First-principles data

gas-phase dissociative ionization e⁻ + InH2(tBu) → InH2 + tBu⁺ + 2 e⁻ by CCSD(T)//ωB97X-D3(BJ) (remark: not checked against measurements) → thermochemical threshold energy at 0 K 9.10 eV
OsAl (Pm-3m), H interstitial (H(i)), at 1 bar H2, assuming no compound formation by r2SCAN+rVV10 on rescaled r2SCAN geometries (remark: not checked against measurements) → log10 of the solubility in H atoms per host atom (100 °C) -11.0, log10 of the solubility in H atoms per host atom (400 °C) -7.3, log10 of the solubility in H atoms per host atom (800 °C) -5.7
a-InGaZnO4 obtained at a quenching rate of 270 K ps⁻¹, O atom (bonded to 2 Ga and 1 Zn; 3.68 Å from the defect) at an O vacancy (charge 0; the missing O was bonded to 1 In and 2 Zn; nearest metals Zn at 1.4 Å, In at 1.7 Å, Zn at 1.8 Å, In at 3.2 Å and Zn at 3.5 Å) by r2SCAN (remark: such values missed their lab check; a learned potential made the glass; the structure isn't a minimum in HSE06) → quadrupole coupling C_Q of ¹⁷O 4.79 MHz, field-gradient asymmetry η 0.54
Cl-covered TaSi2(10-12) surface with Si termination (atomic Cl adlayer), simulation cell of 1.53 nm² in the surface plane by rev-vdW-DF2 → work function (5.2 per nm²) 4.99 eV, mean Bader charge per adsorbate (5.2 per nm²) -0.70 e, work function (6.5 per nm²) 5.34 eV, mean Bader charge per adsorbate (6.5 per nm²) -0.69 e
Re2C (P6_3/mmc) by LAK (remark: not checked against measurements) → product ρλ of resistivity and mean free path (constant mean free path, along a) 16.2 ×10⁻¹⁶ Ω m², product ρλ of resistivity and mean free path (constant mean free path, along c) 6.87 ×10⁻¹⁶ Ω m², product ρλ of resistivity and mean free path (constant mean free path, averaged over directions) 11.2 ×10⁻¹⁶ Ω m²
Nb adatom on a free-standing h-BN monolayer with a 21.8° 5-7 grain boundary with B-B bonds by RPBE on r2SCAN+rVV10 geometries (remark: not checked against measurements; assumes that the spin changes freely) → barrier to pass through the sheet from where it lands (from above) 2.36 eV, barrier to pass through the sheet from where it lands (from below) 2.26 eV
methylated a-SiO2 (SiOCH model, 2.8 Si-CH3/nm², 1.4 OH/nm²) after the reaction O-H* + MoO2Br2 → O-MoO2Br* + HBr, reaction MoO2Br* + H2 → MoHO2* + HBr, lateral cell area: 1.45 nm² by r2SCAN+rVV10 (remark: one patch of a glass that a learned potential made; the slab may have a lower form) → length of the new Mo-H bond in the product 1.72 Å
gas-phase reaction As(OMe)3 + NH3 → As(NH2)(OMe)2 + MeOH by transition-state theory on CCSD(T)//PBE0-D3(BJ) (remark: not checked against measurements; the barrier from the reactants' complex may be much higher) → log10 of the rate per molecule in s⁻¹ under 100 Pa of the co-reactant (200 °C) -13.4, log10 of the rate per molecule in s⁻¹ under 100 Pa of the co-reactant (300 °C) -10.7, log10 of the rate per molecule in s⁻¹ under 100 Pa of the co-reactant (400 °C) -8.7
amorphous HfO2 with 6.7×10¹⁴ OH/cm², reaction C6H15OSi* + H* → C6H16OSi at a full inhibitor layer of butyl(dimethylamino)dimethylsilane (bound by SiMe2(nBu)(NMe2) + H* → SiC6H15* + C2H7N; 2.5 per nm²), lateral cell area: 1.19 nm² by transition-state theory on optB88-vdW//r2SCAN+rVV10 (remark: r2SCAN+rVV10 missed its lab check on layers' densities and losses; one patch of a glass that a learned potential made; other bonds change too) → Arrhenius activation energy of desorption of the gaseous product (250 °C) 1.48 eV, log10 of the rate constant of desorption of the gaseous product in s⁻¹ (250 °C) 6.0
TiCl4 adsorbate on Ge(110) with a complete Ge–H termination layer, adsorbed without dissociation, 0.74/nm² by r2SCAN+rVV10 (remark: not checked against measurements) → adsorption energy (negative if bound) -0.35 eV
LaCu2Ge2 (I4/mmm), cell and coordinates from the r²SCAN meta-GGA by r2SCAN + Boltzmann transport with a constant mean free path (remark: not checked against measurements) → transverse orbital magnetoresistance Δρ/ρ (averaged over three axes, with field times mean free path at 100 T nm) 0.96 %, transverse orbital magnetoresistance Δρ/ρ (averaged over three axes, with field times mean free path at 1000 T nm) 29 %, longitudinal orbital magnetoresistance Δρ/ρ (averaged over three axes, with field times mean free path at 100 T nm) 0.56 %, longitudinal orbital magnetoresistance Δρ/ρ (averaged over three axes, with field times mean free path at 1000 T nm) 18 %
(10-10) face of beta-Si3N4, initially unpassivated, after 6.0 N per square nanometer are each substituted with 3 F, lateral cell area of 1.32 nm² by r2SCAN+rVV10 (remark: a rebuilt layer, which a real surface needn't reach) → highest occupied level of the slab's upper half (relative to vacuum) -8.01 eV, lowest unoccupied level of the slab's upper half (relative to vacuum) -2.45 eV
Cl substituting for Sc at the coincidence interface of Al3Sc(111) with two sheets of graphene, area per solute 0.87 nm², commensurate at 3:16 surface cells, twist angle of 30°, in-plane strains of 1.8% and 1.8% in the graphene by r2SCAN+rVV10 (remark: the same calculation in r2SCAN missed its lab check; an idealized interface, with no sites tried inside the graphene) → Rice-Wang change in the work of separation per solute atom (negative if embrittling) (solute on the Al3Sc fracture surface) -0.46 eV, change in the work of separation per area (solute on the Al3Sc fracture surface) -0.09 J/m²
clean (110) facet of W, reaction Mo(cht)(CO)3 → C10H7MoO3* + H* (by C-H scission; Mo(cht)(CO)3 = tricarbonyl(cycloheptatriene)molybdenum) at a full inhibitor layer of bis(dimethylamino)dimethylsilane (bound by SiMe2(NMe2)2 → SiC4H12N* + C2H6N*; 1.3 per nm²), less one molecule per cell,, lateral cell area: 1.48 nm² by rev-vdW-DF2//r2SCAN+rVV10 (remark: not checked against measurements) → transition-state energy (relative to the separated reactants) -3.98 eV, activation barrier (from the adsorbed state) 0.61 eV, shift of the transition-state energy by the inhibitor (inhibited less uninhibited surface, each at its best site) 1.27 eV, reaction energy (from the separated reactants to the adsorbed products) -4.82 eV
non-crystalline Al2O3 with 7.2 F atoms per square nanometre, ligand transfer F* + SiHCl(CH3)2 → H* + SiFCl(CH3)2, which hands H to a top Al atom (originally bonded to 2 O and 2 F), lateral cell area of 1.11 nm² by r2SCAN+rVV10 (remark: this method missed its lab check on barriers; one patch of a glass that a learned potential made; the barrier may be largely the molecule's release from another site; the surface is metastable, as it has a lower form) → activation barrier (from the adsorbed state) 1.18 eV, transition-state energy (relative to the separated reactants) 0.31 eV, reverse barrier (from the adsorbed products) 0.59 eV, overall barrier (largest rise from any state to a later one, desorption included) 1.22 eV
Ru_Sc substitution at the Σ5 (210)[001] STGB in Cu3Au-type Al3Sc, areal solute density 2.68 atoms/nm² by r2SCAN + Landauer transport (remark: this method missed its lab check on pure metals' clean boundaries; may not be converged) → specific resistance added to the clean boundary's 0.42 fΩ m², specific resistance 1.95 fΩ m², mean electron reflection probability 52.9 %, Landauer conductance per area 0.2710 ×10¹⁵ S/m²
the gas-phase ligand exchange SiH2Cl2 + Zn(C2H5)2 → SiHCl2CH2CH3 + ZnH(C2H5) by transition-state theory with Eckart tunneling on r2SCAN-D4//ωB97X-D3(BJ) (remark: not checked against measurements) → log10 of the rate constant in cm³ molecule⁻¹ s⁻¹ (100 °C, high-pressure limit) -28.4, log10 of the rate constant in cm³ molecule⁻¹ s⁻¹ (200 °C, high-pressure limit) -25.7, log10 of the rate constant in cm³ molecule⁻¹ s⁻¹ (300 °C, high-pressure limit) -23.9, log10 of the rate constant in cm³ molecule⁻¹ s⁻¹ (400 °C, high-pressure limit) -22.6
γ-indium monoselenide (R3m), Zn interstitial (Zn(i)) by r2SCAN+rVV10 with HSE06 band edges (remark: a lower state may be missing; a charge may not be stable) → transition level above valence band (+2/+1) 0.85 eV, transition level below conduction band (+2/+1) 0.30 eV, transition level above valence band (+1/0) 0.98 eV, transition level below conduction band (+1/0) 0.18 eV
Ti(NH)Cl4* fragmentation step giving TiCl4* + NH* on a TiN(100) slab with an N/Ti mixed termination by optB88-vdW//rev-vdW-DF2 (remark: the same calculation in rev-vdW-DF2 missed its lab check; the barrier may be too low, as DFT didn't follow the whole path) → activation barrier from the adsorbed reactant 1.99 eV
Er-doped polar orthorhombic HfO2 (Pca2₁) with Er on 6.25% of cation sites and charge-compensating vacancies on 1.56% of O sites, σ = 0, Hf30Er2O63 SQS (one configuration), monodomain, direction 1 = longest axis, direction 3 = +P defined from the fluorite structure by r2SCAN+rVV10 (remark: not checked against measurements) → elastic constant C44 92 GPa, elastic constant C55 87 GPa, elastic constant C66 126 GPa
hydroxylated anatase TiO2 (001) facet with 4.7 singly coordinated OH groups per nm², Ti atom (in Cl2HOTi; bonded to O and 2 Cl, and to 2 O of the surface) of the adsorbed product of the step O-TiCl3* + H2O → O-TiCl2(OH)* + HCl (earlier: TiCl4 binds at O-H and loses Cl as HCl), coverage 0.78 × 10¹⁴ cm⁻² by PBEsol ΔSCF on r2SCAN+rVV10 geometries (remark: its lab check passed, but had no case like this; the real surface's full reconstruction is left out; its calibration, in a metal, may not carry over; the product may have lower forms; less sure, as electrons probably drifted into a level that the hole pulls down; less sure for a transition metal in a compound) → core-level Ti 2p3/2 binding energy (from the vacuum level of the adsorbate-free surface, calibrated to one measured line) 463.04 eV
vanadium disilicide (VSi2) (P6_222), (10-13) surface plane, outer planes as cut: Si/Si2/V/Si2 at depths of 0.0/0.3/0.6/0.9 Å by RPBE//rev-vdW-DF2 (remark: not checked against measurements) → surface energy (at mid-range chemical potentials) 1.93 J/m²
the reactant complex of the gas-phase reaction Mo(MeCp)(CO)(NO) + cyclo[NHSiH2NHSiH2] → MoH(cyclo[NSiH2NHSiH2])(MeCp)(CO)(NO), singlet; second reactant: a molecular model of a silazane ring of two Si; surface modeled: silicon nitride by ωB97X-D3(BJ) → Mo-Si distance (additional bond between the two reactants) 2.53 Å, Mo-Si Mayer bond order (additional bond between the two reactants) 0.68, Mo-H distance (additional bond between the two reactants) 1.72 Å, Mo-H Mayer bond order (additional bond between the two reactants) 0.54, C-Si distance (additional bond between the two reactants) 2.60 Å, C-Si Mayer bond order (additional bond between the two reactants) 0.15
tantalum monocarbide (TaC) (Fm-3m), Mo diffusion by exchange with a vacancy, Ta-site substitutional–vacancy pair, vacancy also on the Ta site by r2SCAN (remark: this method missed its lab check; a lower path may be missing) → activation energy of diffusion at a fixed vacancy concentration 4.84 eV
substitutional F at the O site in a-InGaZnO with In:Ga:Zn = 1:1:2, O site with d(O–Ga) = 1.83 Å and d(O–Zn) = 1.95, 1.97, 2.05 Å in the defect-free cell by HISS (remark: a learned potential made the glass; not checked against measurements; one site in one model) → transition level below conduction band (+1/-1) -0.45 eV
process IrO2F2(g) + e⁻ → IrO2F(g) + F⁺(g) + 2e⁻ by r2SCAN-D4//ωB97X-D3(BJ) (remark: not checked against measurements) → thermochemical threshold energy at 0 K 20.06 eV
tetragonal pentatantalum trisilicide by rev-vdW-DF2 → highest phonon frequency, without LO-TO splitting 471 cm-1, zero-point energy 0.041 eV/atom, vibrational entropy at 298 K per mole of formula units 229.0 J/(mol K)
aqueous equilibrium [Ag(CN)2]⁻ + CN⁻ ⇌ [Ag(CN)3]²⁻, ligand, in any protonation state: cyanide by PBE0-D3(BJ)/SMD//B3LYP-D4 with no outer waters (remark: the same calculation in ωB97M-V/SMD missed its lab check; the method's mean absolute error on like measurements is 8.8 log units) → log10 of the binding constant at 25 °C 1.3
reaction [Sb(OH)4]⁻ + C2H5NO2 ⇌ [Sb(C2H4NO2)(OH)3]⁻ + H2O in aqueous solution, ligand, in any protonation state: glycinate by r2SCAN-D4/SMD//B3LYP-D4 with no outer waters (remark: not checked against measurements, and ωB97M-V/SMD's mean absolute error on binding constants is 8.1 log units) → log10 of the equilibrium constant at 25 °C 3.7
SiH* → H* + Si* on Ir(211) by r2SCAN+rVV10//rev-vdW-DF2 (remark: not checked against measurements) → reaction energy (each species adsorbed separately) -0.36 eV
amorphous ternary oxide containing gallium and zinc in a mole ratio of 5 to 1, O atom (bonded to 3 Ga; 3.79 Å from the defect) at an O vacancy holding one H (charge +1; as H on metal; the missing O was bonded to 3 Ga; nearest metals Ga at 1.8 Å, Ga at 2.0 Å, Ga at 2.0 Å, Zn at 3.2 Å and Ga at 3.4 Å) by LAK on r2SCAN geometries (remark: such values missed their lab check; a learned potential made the glass; includes a lasting rearrangement of the glass) → quadrupole coupling C_Q of ¹⁷O 6.03 MHz
hcp Ru(0001) / 2 atomic planes of bcc Ta(110) / hcp Ru(0001) junction, bottom/middle/top, surface cell ratio 11:9:11, ε_max = 0.1%, in-plane rotation of close-packed rows between adjacent crystals 5° (lower interface), 5° (upper interface) by RPBE (remark: the same calculation in r2SCAN missed its lab check; an idealized interface) → work of adhesion (between the Ta and the upper Ru) 4.68 J/m²